Calculated properties

formula; space group; system; functional; remark; result
C4H11NO2; P2_1/c; pressure: 4.5 GPa; rVV10; doubtful: two programs disagree under rVV10; orientationally averaged effective hole mass (harmonic average) 1.698 m_0
C6H4S4; P-1; -; r2SCAN+rVV10; -; orientationally averaged effective hole mass (harmonic average) 2.384 m_0
elemental nitrogen; C2/m; -; HLE16; doubtful; orientationally averaged effective hole mass (harmonic average) 8.114 m_0
InAl2P3; C2/m; pressure: 0.5 GPa; SCAN; doubtful; orientationally averaged effective hole mass (harmonic average) 0.362 m_0
Na4CdAs2; R-3m; -1.2% (0001) biaxial strain; optB88-vdW; -; "orientationally averaged effective hole mass (harmonic average) 0.643 m_0; strain energy Es 1.422 meV per atom; average in-plane normal stress (+ tensile, − compressive) -0.682 GPa"
KLiSn4Cl10; I422; -; r2SCAN meta-GGA; doubtful; orientationally averaged effective hole mass (harmonic average) 1.248 m_0
C5H5FIN; P2_1/m; -; PBEsol+D3(BJ); doubtful; orientationally averaged effective hole mass (harmonic average) 3.183 m_0
C3IN; P2_1/m; in the C3BrN lattice; rev-vdW-DF2; doubtful; orientationally averaged effective hole mass (harmonic average) 1.446 m_0
carbon disulphide; Cmce; pressure: 1.5 GPa; MS1; doubtful; orientationally averaged effective hole mass (harmonic average) 1.115 m_0
ZnBiAsO5; P-1; -; DFT (PBEsol); doubtful; orientationally averaged effective hole mass (harmonic average) 2.390 m_0
SrGeOSe2; P2_12_12_1; -; DFT (PBEsol); -; orientationally averaged effective hole mass (harmonic average) 0.663 m_0
Sr4Si3O10; I4/mmm; -; r2SCAN meta-GGA; -; orientationally averaged effective hole mass (harmonic average) 1.130 m_0
K2MgGeS4; I-42m; -; r2SCAN meta-GGA; doubtful; orientationally averaged effective hole mass (harmonic average) 1.488 m_0
Tl2TaSBr5; I4mm; -; r2SCAN meta-GGA; doubtful; orientationally averaged effective hole mass (harmonic average) 1.363 m_0
Y4S3O4; Amm2; pressure: 3 GPa; SCAN; -; orientationally averaged effective hole mass (harmonic average) 0.908 m_0
LuSiO; R-3m; shear strain of +3.38% between the [11-20] and [1-100] directions; DFT (PBEsol); -; "orientationally averaged effective hole mass (harmonic average) 0.711 m_0; strain energy Es 3.762 meV per atom; shear component of the stress tensor 2.241 GPa"
monoclinic iron orthoniobate; P2/c; -2% (001) biaxial strain; r2SCAN meta-GGA; -; "orientationally averaged effective hole mass (harmonic average) 1.426 m_0; largest atomic spin magnetic moment 4.123 μB; strain energy Es 9.681 meV per atom; average in-plane normal stress (+ tensile, − compressive) -7.022 GPa"
NaClF6; R-3; -; MVS; -; "orientationally averaged effective hole mass (harmonic average) 1.720 m_0; median energy of optical transitions 7.644 eV"
C6H9TlF3NO; P2_1/c; -; rVV10; doubtful; orientationally averaged effective hole mass (harmonic average) 6.095 m_0
HgScAlSe2Te2; C2; in the HgAlGaSe2Te2 lattice; DFT (PBEsol); -; orientationally averaged effective hole mass (harmonic average) 0.962 m_0
Cd5HgSTe5; Pmm2; -; GLLB-SC; -; orientationally averaged effective hole mass (harmonic average) 0.166 m_0
AgAlP2SeS5; P1; -; rev-vdW-DF2; doubtful; orientationally averaged effective hole mass (harmonic average) 0.965 m_0
boron nitride; P-6m2; +3% [1-100] uniaxial strain; rev-vdW-DF2; doubtful; orientationally averaged effective hole mass (harmonic average) 1.306 m_0
YAuOS; Cmme; +2% biaxial strain in (001), no Poisson relaxation; HSE06 hybrid DFT; doubtful; orientationally averaged effective hole mass (harmonic average) 0.352 m_0